compound	symmetry	case	theory	E_vac − E_VBM [eV]
Rb2AgAsS4	P-1	(001)-oriented surface, top layer Ag, then 2 S, from the bulk band edges	hybrid DFT (HSE06)	5.1
Cu3Ti2Ta2O12	C2/m	(001)-oriented surface, top layer 2 O, then O, from the bulk band edges	DFT (r2SCAN)	7.0